Bi4 La8 Sb1 Te3 (space group R-3m, rhombohedral), V_Bi^0 center (site 2 of 2), supercell of 32 atoms | r2SCAN meta-GGA | average outward movement of the atoms coordinating the defect site: -0.009 Å | max. displacement of host atoms: 0.066 Å
Al1 As1 In1 P1 (space group R3m, rhombohedral), Al_P^0 center (next to 1 Al and 3 In), supercell of 32 atoms | r2SCAN meta-GGA | average outward movement of the atoms coordinating the defect site: 0.098 Å | max. displacement of host atoms: 0.210 Å
Sr2CaPbSe4 (strontium calcium lead selenide) (space group P2/m, monoclinic), Pb_Ca^0 center, supercell of 32 atoms | r2SCAN meta-GGA | average outward movement of the atoms coordinating the defect site: 0.070 Å | max. displacement of host atoms: 0.072 Å
La2Ir4ZnGe3 (lanthanum iridium zinc germanide) (space group P-4m2, tetragonal), V_La^0 center, supercell of 30 atoms | r2SCAN meta-GGA | average outward movement of the atoms coordinating the defect site: -0.032 Å | max. displacement of host atoms: 0.136 Å
Be-Ti compound BeTi (space group Pm-3m, cubic), V_Ti^0 center, supercell of 64 atoms | r2SCAN meta-GGA | average outward movement of the atoms coordinating the defect site: -0.461 Å | max. displacement of host atoms: 0.461 Å
SrSnO3 (strontium tin oxide) (space group P2_1/m, monoclinic), V_Sr^0 center, supercell of 30 atoms | r2SCAN meta-GGA | average outward movement of the atoms coordinating the defect site: 0.282 Å | max. displacement of host atoms: 0.749 Å
Sr-Rh-Pt compound Sr6RhPt (space group P-31c, trigonal), V_Pt^0 center, supercell of 32 atoms | r2SCAN meta-GGA | average outward movement of the atoms coordinating the defect site: 0.089 Å | max. displacement of host atoms: 0.089 Å
Ag3CuF8 (silver copper fluoride) (space group R-3m, rhombohedral), Cu_Ag^0 center, supercell of 24 atoms | r2SCAN meta-GGA | average outward movement of the atoms coordinating the defect site: -0.272 Å | max. displacement of host atoms: 0.344 Å
Pt4InP (platinum indium phosphide) (space group P4/mmm, tetragonal), Pt_In^0 center, supercell of 24 atoms | r2SCAN meta-GGA | average outward movement of the atoms coordinating the defect site: -0.045 Å | max. displacement of host atoms: 0.045 Å
AgZn7Ga4 (space group P-3m1), neutral Ag vacancy, 48-atom cell | r2SCAN meta-GGA | average outward movement of the atoms coordinating the defect site: -0.039 Å | max. displacement of host atoms: 0.079 Å
NaCl-type americium monophosphide, V_P^0 center, supercell of 32 atoms | DFT (PBEsol) | average outward movement of the atoms coordinating the defect site: 0.035 Å | max. displacement of host atoms: 0.035 Å
Ti-Fe-Ir compound Ti2FeIr (space group P4/mmm, tetragonal), V_Ti^0 center, supercell of 32 atoms | DFT (PBEsol) | average outward movement of the atoms coordinating the defect site: -0.022 Å | max. displacement of host atoms: 0.148 Å